First-principles data

| Crystal | Space group | Case | Method | Remark | Result |
|---|---|---|---|---|---|
| a-InGaZnO₄ (cooling rate 3 K/ps) | - | O atom (bonded to 3 Ga at 1.82 to 2.01 Å), defect-free quenched configuration #6 | HSE06 on r2SCAN geometries | such values missed their lab check; a learned potential made the glass | ¹⁷O C_Q 4.96 MHz |
| a-GaZnO (Ga:Zn = 5:1) | - | Zn atom (bonded to 4 O; to 5 O without the defect; 3.86 Å from the defect) at an O vacancy holding one H (charge +1; as H on metal; the missing O was bonded to 3 Ga; nearest metals Ga at 1.7 Å, Ga at 2.7 Å, Ga at 2.8 Å, Ga at 3.1 Å and Ga at 3.4 Å) | DFT-r2SCAN | such values missed their lab check; a learned potential made the glass | electric quadrupole interaction constant C_Q(⁶⁷Zn) 38.8 MHz; quadrupole asymmetry parameter η 0.80 |
| ordered Hf₀.₅Zr₀.₅O₂ | No. 7 | strontium replacing hafnium, total magnetic moment 1 μB for q = -1 and 0 μB for q = -2 | DD-r2SCAN + one-dimensional multiphonon theory with HSE06 coupling | one charge is never the lowest (negative U); the host also self-traps holes; from an extrapolated curve; near or past the s-wave limit, so it only shows fast capture; such values missed their lab check badly, and real capture can be far faster | direct non-radiative multiphonon capture cross-section for holes at 300 K, defect initially in charge state -2 1.6e-13 cm² |
| hydroxylated α-Al2O3(0001), with 15.3 bridging OH per nm² | - | reaction O-H* + B(OEt)3 → O-B(OEt)2* + EtOH (first ligand exchange), 1.37 nm² cell | r2SCAN+rVV10 | - | TS bond length of the new H-O bond 1.79 Å; TS bond length of the new B-O bond 1.52 Å; TS bond length of the scissile O-H bond 0.98 Å; TS bond length of the scissile B-O bond 1.48 Å; TS imaginary frequency (lower bound) 754 cm-1 |
| Hf₀.₅Zr₀.₅O₂ in the antipolar Pbca structure, dual-substituted on the cation sublattice with 3.12% Ca and 3.12% W | - | fully relaxed, single Hf₁₅Zr₁₅CaWO₆₄ SQS | DFT-r2SCAN | not checked against measurements | total energy relative to the ferroelectric orthorhombic phase (Pca21) -12.7 meV per formula unit |
| the reaction Cu(hfac)(cod)* → Cu(cyclo[CH2CH2CHCHCH2CHCHCH])(hfac)* + H* on Al-terminated θ-CuAl2(001) precovered with 3.8 CH3 per nm² | - | 1.83 nm² cell, cod: 1,5-cyclooctadiene, hfac: hexafluoroacetylacetonate | RPBE//rev-vdW-DF2 | the surface itself rearranges; a bond is so stretched that an adsorbate may be little more than its pieces; an adsorbed state may be short-lived; it may split as it lands; the search may have missed a lower arrangement of the layer | activation energy from the adsorbed reactant 1.75 eV |
| product complex (PC) for the ligand exchange MoO₂Br₂(g) + GeH₄(g) → MoH(O)₂Br(g) + GeH₃Br(g) | - | spin-zero state | ωB97X-D3(BJ) | - | Ge-Br bond distance (bond that forms during the reaction) 2.33 Å; bond order (Mayer) of the Ge–Br bond formed on going from reactants to products 0.88 |
| the aqueous cleavage of the Si-O bond of Si(OSiH3)2(NH2)-OSiH3 (a cluster model of silicon oxynitride) by H3PO4 | - | 3 further explicit waters, etchant at 1 mol/L, an alternative to the lowest path found, associative path | PBE0-D3(BJ)/SMD//B3LYP-D4 | this method missed its lab check; rough, as a constrained structure stands in for a saddle | Δ‡G at 25 °C (greatest increase from the reactants or any preceding local minimum) 46.8 kJ/mol |
| gas-phase ligand exchange Rh(CH2CHCH2)3 + Al(N(CH3)2)3 → Rh(CH2CHCH2)2(N(CH3)2) + Al(CH2CHCH2)(N(CH3)2)2 | - | - | ωB97X-D3(BJ) | - | ΔrS(298 K, 1 bar) 37.7 J/(mol K); ZPE correction to ΔH_rxn -5.3 kJ/mol |
| Tb-doped monoclinic HfO₂ (P21/c) with Tb on 6.25% of cation sites and charge-compensating vacancies on 1.56% of O sites | - | fully relaxed, single Hf₃₀Tb₂O₆₃ SQS | r2SCAN+rVV10 | not checked against measurements | one third of the trace of the optical dielectric tensor 4.51 |
| amorphous HfO₂ with 6.7 F atoms/nm² | - | surface Hf atom (bonded to 5 O and F, and to F of the adsorbate; 3.2 Å below the adsorbate-free surface's top heavy atom) beside reacted ClF3 (split into ClF2 (on Hf) and F (on Hf)), at a coverage of 0.84/nm² | PBEsol ΔSCF on r2SCAN+rVV10 geometries | its lab check passed, but had no case like this; one small patch, and a learned potential made the glass; the surface is metastable, as it has a lower form; other products may be lower; less sure for a transition metal in a compound | binding energy offset of the hafnium 4f7/2 photoemission peak from the substrate's own peak 0.59 eV |
| AlN | - | magnesium replacing aluminum paired with hydrogen at an interstitial site, N↑ − N↓ equivalent to 0 μB at q = 0 and 1 μB at q = -1, higher-lying local minimum at q = -1 | DFT-r2SCAN | one charge is never the lowest (negative U) | ΔQ in the one-dimensional configuration coordinate diagram (0/-1) 1.67 amu^½ Å; largest single-atom relaxation between charge states 0 and -1 0.80 Å |
| InP(110) + 2.7 N/nm² (adsorbed on the bare surface) | - | cell area 1.47 nm² | r2SCAN+rVV10 | a rebuilt layer, which a real surface needn't reach | number of back bonds broken in the simulation cell 7 |
| TiSi | No. 62 | Sn impurity, chemical potentials bounded by the elemental phases or spontaneous vacancy formation, competing compounds not considered | RPBE on r2SCAN geometries | not checked against measurements | equilibrium interstitial diffusion activation energy Q in the Ti-rich limit, measured from its lowest-energy site 7.20 eV; equilibrium interstitial diffusion activation energy Q in the Si-rich limit, measured from its lowest-energy site 5.73 eV |
| reaction TiCpCl3* + H* → TiCl3* + CpH* on Si-terminated C54-TiSi2(111) precovered with 13.9 H per nm² | - | A = 1.36 nm² | rev-vdW-DF2 | this method missed its lab check on clean surfaces' barriers; the barrier may be too high, as the path starts above the reactants' lowest state; the surface itself rearranges; the layer rearranges into a higher form than its reference, and a lower one may exist; may include a further rebuilding of the surface; the clean surface's value is doubtful; only an estimate, as no saddle converged; further bonds break past the saddle | TS energy shift, covered minus clean surface, gas-referenced 1.97 eV |
| reaction AlH2(MeCp)* → AlH(MeCp)* + H* on Al-terminated D023-ZrAl3(110) | - | - | r2SCAN+rVV10//rev-vdW-DF2 | this method puts whole depositions too far uphill | reaction energy with each species adsorbed separately 0.25 eV |
| zircon-type HfSiO₄ | - | aluminum replacing silicon paired with fluorine replacing oxygen, charge -1, spin 1/2, about Cs symmetry, nucleus: Al with 3 O at 1.70 Å and 1 F at 1.74 Å, part of the defect, 3.84 Å from the atom with the most spin | r2SCAN on HSE06 geometries | this charge is never the stable one; the isotropic part lacks core polarization | isotropic component of the aluminum-27 hyperfine interaction 0.05 MHz; ²⁷Al dipolar hyperfine coupling b (A∥ = a_iso + 2b) 0.22 MHz |
| amorphous 1:1:2 indium-gallium-zinc oxide | - | O atom (bonded to 1 In, 2 Ga and 1 Zn; 3.92 Å from the defect) at an O vacancy with one H 4.3 Å away (charge -1; as H on metal; the missing O was bonded to 2 In and 2 Zn; the metals nearest to the vacant site are In at 1.7 Å, Zn at 1.9 Å, Zn at 2.0 Å, Zn at 2.6 Å and Zn at 3.3 Å) | LAK on r2SCAN geometries | such values missed their lab check; a learned potential made the glass; it may ionize in a larger cell; metals trap two of the electrons, and in HSE06 such forms are almost never as stable as charge +1; includes a lasting rearrangement of the glass | ¹⁷O C_Q 2.70 MHz |
| reaction Ru(C2H5)Cp(CO)2* → Ru(C2H4)Cp(CO)2* + H* on Ru(10-15) precovered with 1.8 (Cp) per nm² | - | A = 1.69 nm² | optB88-vdW//rev-vdW-DF2 | the same calculation in rev-vdW-DF2 missed its lab check on clean surfaces' barriers; the barrier may be far too high, as the path may not begin at the reactant's lowest pose | activation energy from the adsorbed reactant 1.28 eV; saddle-point energy with respect to the gaseous reactant -1.91 eV |
| a-GaZnO (Ga:Zn = 1:5) | - | Zn atom (neighbours O at 1.92, 1.94, 1.95 and 1.98 Å; nearest metal Zn at 2.90 Å; 4.97 Å from the defect) at an O vacancy holding one H (charge 0; as H on metal; the missing O was bonded to 1 Ga and 2 Zn; nearest metals Zn at 1.6 Å, Ga at 1.9 Å, Zn at 1.9 Å, Zn at 3.1 Å and Zn at 3.5 Å) | DFT-r2SCAN | a learned potential made the glass; it may ionize in a larger cell; this form is never the stable one in HSE06 | integrated s spin density within the atom's PAW sphere 0.004 electrons; np↑ − np↓ within the atomic PAW sphere 0.004 electrons; atomic d spin population ρd within the PAW radius 0.004 electrons |
| reaction ZrCp2Cl2* + SiCl3* → ZrCp2Cl* + SiCl4* on Si-terminated ZrSi2(021) (axes c < a < b) | - | - | harmonic transition-state theory on RPBE//rev-vdW-DF2 | - | log10 of the forward rate constant in site⁻¹ s⁻¹ at 200 °C and unit coverages -3.5; log10 of the forward rate constant in site⁻¹ s⁻¹ at 300 °C and unit coverages -0.8; log10 of the forward rate constant in site⁻¹ s⁻¹ at 400 °C and unit coverages 1.1 |
| otherwise clean GaAs(110) | - | reaction Ga(C2H5)2* → GaC2H5* + H* + C2H4(g) (β-hydride elimination; the group's β H atom goes to a surface Ga atom that is three or more bonds from its site) at two bonded surface atoms (Ga-H and As-Ga(C2H5)2), 1.35 nm² cell | ωB97M-V//r2SCAN+rVV10 | not checked against measurements | E_rxn to fully separated products 1.49 eV; E_rxn, adsorbed final state, no desorption 0.88 eV; E_des of the gaseous product 0.61 eV |
| solid Hg(C9H18NS2)2 (C9H18NS2 has SMILES CC(C)CN(CC(C)C)C(=S)[S-]) | - | molecular crystal, space group C2/c, Z = 4 in the primitive cell | r2SCAN+rVV10//rev-vdW-DF2 | the same calculation in rev-vdW-DF2 missed its lab check on differences between like compounds | sublimation energy at 0 K without ZPE 183.1 kJ/mol; estimated sublimation enthalpy ΔH_sub at 298 K (static ΔE_sub − 2RT) 178.1 kJ/mol |
| a-SiO₂ with 4.1 surface OH sites per nm² | - | band of the rock of CH2 bonded to two C (mixed with the skeletal bend at CH2 bonded to two C; the lower in wavenumber of 2 such; one mode per cell) at the reacting site after the step O-H* + SiMe3(NC4H8) → O-SiMe2(NC4H8)* + CH4, simulation cell of 1.5 nm² | r2SCAN+rVV10 | not checked against measurements; one small patch, and a learned potential made the glass; the product may have lower forms | surface-normal component of the infrared intensity per cell 0.0 km/mol |
| Si-C scission in SiF₃-C₆H₅ by H₃O⁺-mediated hydrolysis in water, modelling a low-k film before or after plasma exposure | - | 3 additional explicit water molecules, 1 M etchant, associative mechanism | r2SCAN-D4/SMD//B3LYP-D4 | this method missed its lab check; probably too high, as the hydronium must stay beside the bond | Δ‡G at 25 °C (greatest increase from the reactants or any preceding local minimum) 125.7 kJ/mol; log10 of the per-bond transition state theory rate in s⁻¹ at 25 °C in 1 M etchant -9.2 |
| amorphous 3:2:1 indium-gallium-zinc oxide | - | In atom (bonded to 6 O; 2.74 Å from the defect) at an O vacancy holding two H (charge +2; as one H on metal and a hydroxyl; the missing O was bonded to 1 In, 1 Ga and 1 Zn; nearest metals Zn at 1.9 Å, Ga at 1.9 Å, In at 2.3 Å, Ga at 3.3 Å and In at 3.7 Å) | LAK on r2SCAN geometries | such values missed their lab check, which had only other elements; a learned potential made the glass | ¹¹⁵In quadrupolar coupling constant C_Q -289 MHz |
| rhombohedral perovskite LaAlO₃ | - | fluorine replacing oxygen paired with an aluminum vacancy, charge-state-specific ground-state geometry | DFT-HSE06 | rough, as the host's stress is far from linear; not checked against measurements | P_min (q = -2, EF at VBM), lowest principal value of the elastic dipole tensor Pij (P > 0 for expansion) 6.8 eV; middle principal elastic dipole moment at charge -2, Fermi level at VBM (sign convention: positive expands the crystal) 9.8 eV; elastic dipole tensor, max. principal value (q = -2, EF at VBM, > 0 for expansion) 11.0 eV |
| 4H-SiC | - | carbon-on-silicon antisite defect paired with fluorine replacing carbon, hexagonal Si site plus cubic (k) C site, M(q = 0) = 1 μ_B, M(q = -1) = 0 μ_B | HISS | such values missed their lab check | ΔE_rel at q = 0, initial geometry q = -1 0.80 eV; electron–phonon coupling strength (Huang–Rhys factor) in charge state 0, from the geometry of charge state -1 12; effective vibrational quantum ħΩ at charge 0 along the generalized coordinate Q between charge states 0 and -1 62 meV; ΔE_rel at q = -1, initial geometry q = 0 0.46 eV; electron–phonon coupling strength (Huang–Rhys factor) in charge state -1, from the geometry of charge state 0 7.9; effective vibrational quantum ħΩ at charge -1 along the generalized coordinate Q between charge states 0 and -1 52 meV |
| fluorite CaF₂ | - | yttrium replacing calcium, total magnetic moment 0 μB for q = +1 and 1 μB for q = 0 | DD-r2SCAN | one charge is never the lowest (negative U); such values missed their lab check | ΔE_rel at q = +1, initial geometry q = 0 1.91 eV; electron–phonon coupling strength (Huang–Rhys factor) in charge state +1, from the geometry of charge state 0 43; effective vibrational quantum ħΩ at charge +1 along the generalized coordinate Q between charge states +1 and 0 40 meV; effective vibrational quantum ħΩ at charge 0 along the generalized coordinate Q between charge states +1 and 0 38 meV; spectral width of the emission at T = 0 K (h⁺ capture, initial q = 0) 0.69 eV |
| reaction Hf(cyclo[CCHCHCHCH])Cp(NH)Cl* → HfCp(NH)Cl* + cyclo[CCHCHCHCH]* on Hf/N-terminated HfN(100) | - | - | RPBE//rev-vdW-DF2 | this method puts whole depositions too far uphill | reaction energy with each species adsorbed separately 0.50 eV |
| aqueous [Au(C3H4N2)2]⁺ | - | linear, singlet, ligand bound by 2 ring N, protonated at ring N ×2; ligand, in any protonation state: pyrazole | ωB97M-V/SMD//B3LYP-D4 with no outer waters | - | HOMO level -9.847 eV; LUMO energy level (E_LUMO, potentially a diffuse state) 1.059 eV; ΔG_solv (implicit solvent) -205.4 kJ/mol; μ (center-of-mass origin) 3.02 D |
| V_Ge near the interface of SiO₂ on a strain-relaxed Si₀.₂₅Ge₀.₇₅(001) substrate | - | d_int = 6.1 Å in Si₀.₂₅Ge₀.₇₅ (interface #2), 1NN shell: 3 Ge, 1 Si | HISS | one site in one model; one charge is only metastable; the same calculation in HSE06 missed its lab check | (-3/-4) charge transition level above the VBM of Si₀.₂₅Ge₀.₇₅ 1.41 eV |